[r2SCAN+rVV10//rev-vdW-DF2] CCHCHC(CH)CHC* → CCHCHC(C)CHC* + H* on Ru(0001) (remark: the same calculation in rev-vdW-DF2 missed its lab check): energy barrier for the surface reaction from the adsorbed initial state = 0.39 eV
[rev-vdW-DF2] surface reaction CH₃F_ads → CH₃_ads + F_ads on TiN(100), N/Ti termination (remark: this method missed its lab check): energy barrier for the surface reaction from the adsorbed initial state = 0.66 eV, transition-state energy referenced to the vapour-phase reactant = 0.28 eV
[r2SCAN+rVV10//rev-vdW-DF2] the reaction CHCHCCH* → CHCHCC* + H* on Co/Si-terminated CoSi2(110) (remark: the same calculation in rev-vdW-DF2 missed its lab check): energy barrier for the surface reaction from the adsorbed initial state = 1.83 eV
[r2SCAN+rVV10//rev-vdW-DF2] reaction Al(C2H5)2(Cp)* → Al(C2H5)2* + (Cp)* on Al-terminated RuAl(100) (remark: the same calculation in rev-vdW-DF2 missed its lab check): energy barrier for the surface reaction from the adsorbed initial state = 0.35 eV, transition-state energy referenced to the vapour-phase reactant = -1.42 eV
[r2SCAN+rVV10//rev-vdW-DF2] the reaction CF3* → CF2* + F* on Rh(111) (remark: the same calculation in rev-vdW-DF2 missed its lab check; the slab's lower magnetic state isn't used): energy barrier for the surface reaction from the adsorbed initial state = 0.34 eV
[optB88-vdW//rev-vdW-DF2] the reaction CHCHC(C)O* → CCHC(C)O* + H* on Mo(321) (remark: the same calculation in rev-vdW-DF2 missed its lab check): energy barrier for the surface reaction from the adsorbed initial state = 0.55 eV
[RPBE//rev-vdW-DF2] surface decomposition of CH₂NH* to CH₂N* + H* on the Si termination of tetragonal-phase MoSi₂(112): energy barrier for the surface reaction from the adsorbed initial state = 1.38 eV, transition-state energy referenced to the vapour-phase reactant = 0.26 eV
[optB88-vdW//rev-vdW-DF2] CH₃CH₂CH₃(ads) → CH₃CHCH₃(ads) + H(ads) on Al-terminated Al₃Ti(110) (remark: the same calculation in rev-vdW-DF2 missed its lab check): energy barrier for the surface reaction from the adsorbed initial state = 1.59 eV, transition-state energy referenced to the vapour-phase reactant = 1.26 eV
[rev-vdW-DF2] CH₃NCH₂* → CH₃NCH* + H* on Ir(111) (remark: this method missed its lab check): energy barrier for the surface reaction from the adsorbed initial state = 0.66 eV, transition-state energy referenced to the vapour-phase reactant = -1.32 eV
[RPBE//rev-vdW-DF2] reaction Al(Me-amd)Cl* → Al(Me-amd)* + Cl* on Al-terminated θ-CuAl2(001), Me-amd: N,N'-dimethylacetamidinate: energy barrier for the surface reaction from the adsorbed initial state = 0.88 eV
[rev-vdW-DF2] SiHCl₃(ads) → SiHCl₂(ads) + Cl(ads) on Si-terminated Mo₅Si₃(110) (remark: this method missed its lab check): energy barrier for the surface reaction from the adsorbed initial state = 0.32 eV, transition-state energy referenced to the vapour-phase reactant = -0.06 eV
[optB88-vdW//rev-vdW-DF2] reaction SiF* → F* + Si* on Si-terminated C54-TiSi2(111) precovered with 8.8 Si per nm², simulation cell of 1.36 nm² in the surface plane (remark: the same calculation in rev-vdW-DF2 missed its lab check on clean surfaces' barriers): energy barrier for the surface reaction from the adsorbed initial state = 1.01 eV, reverse reaction barrier with respect to separately adsorbed products = 0.88 eV, TS energy shift, covered minus clean surface, gas-referenced = 0.45 eV
[rev-vdW-DF2] the reaction Si(CH3)(N(C(CH3)(NCH(CH3)2))(CH(CH3)2))* → iPr-amd* + SiCH3* on Cu(111), iPr-amd: N,N'-diisopropylacetamidinate (remark: this method missed its lab check): energy barrier for the surface reaction from the adsorbed initial state = 0.51 eV
[rev-vdW-DF2] reaction NbH3(cyclo[CCHCHCHCH])(Cp)* → NbH3(Cp)* + cyclo[CCHCHCHCH]* on Si-terminated NbSi2(10-12) (remark: this method missed its lab check): energy barrier for the surface reaction from the adsorbed initial state = 1.20 eV
[RPBE//rev-vdW-DF2] reaction Pt(CH3)(Cp)* → Pt(Cp)* + CH3* on Si-terminated PtSi(011) (axes b < a < c) (remark: the surface itself rearranges; the saddle is mainly another motion than the bond's breaking): energy barrier for the surface reaction from the adsorbed initial state = 0.18 eV
[optB88-vdW//rev-vdW-DF2] SiBr₂Cl₂* → SiBrCl₂* + Br* on Si-terminated TiSi(210) (b < c < a) (remark: the same calculation in rev-vdW-DF2 missed its lab check; the saddle is mainly another motion than the bond's breaking): energy barrier for the surface reaction from the adsorbed initial state = 0.18 eV, transition-state energy referenced to the vapour-phase reactant = -0.64 eV
[r2SCAN+rVV10//rev-vdW-DF2] NH₂NH* → NHNH* + H* on W(110) (remark: the same calculation in rev-vdW-DF2 missed its lab check): energy barrier for the surface reaction from the adsorbed initial state = 1.08 eV
[optB88-vdW//rev-vdW-DF2] reaction Sc(acac)* → Sc* + acac* on Sc/Si-terminated ScSi(010) (axes c < a < b), acac: acetylacetonate (remark: the same calculation in rev-vdW-DF2 missed its lab check; the program warned about an electronic state): energy barrier for the surface reaction from the adsorbed initial state = 2.45 eV
[rev-vdW-DF2] CoO(acac)(ad) → Co(acac)(ad) + O(ad) on cobalt (0001), acac: acetylacetonate (remark: this method missed its lab check; the saddle has no imaginary mode on a rigid slab): energy barrier for the surface reaction from the adsorbed initial state = 0.41 eV
[RPBE//rev-vdW-DF2] the reaction HCO* → CH* + O* on Al/Ir-terminated IrAl(110): energy barrier for the surface reaction from the adsorbed initial state = 1.28 eV
[RPBE//rev-vdW-DF2] reaction Hf(N(CH3)2)3N* → Hf(N(CH3)2)2N* + N(CH3)2* on Hf/N-terminated HfN(100) (remark: the program warned about an electronic state): energy barrier for the surface reaction from the adsorbed initial state = 1.05 eV
[optB88-vdW//rev-vdW-DF2] elementary step C₂H₄* → CH₂CH* + H* on the Al-terminated (110) surface of γ-TiAl (remark: the same calculation in rev-vdW-DF2 missed its lab check): energy barrier for the surface reaction from the adsorbed initial state = 0.37 eV, transition-state energy referenced to the vapour-phase reactant = 0.14 eV
[RPBE//rev-vdW-DF2] the reaction Al(acac)* → Al* + acac* on Al/Sc-terminated Al3Sc(111), acac: acetylacetonate (remark: DFT didn't follow the whole path): energy barrier for the surface reaction from the adsorbed initial state = 1.70 eV
[optB88-vdW//rev-vdW-DF2] the reaction Mo(NH3)F4* → Mo(NH3)F3* + F* on Mo/N-terminated β-Mo2N(001) (remark: the same calculation in rev-vdW-DF2 missed its lab check): energy barrier for the surface reaction from the adsorbed initial state = 1.05 eV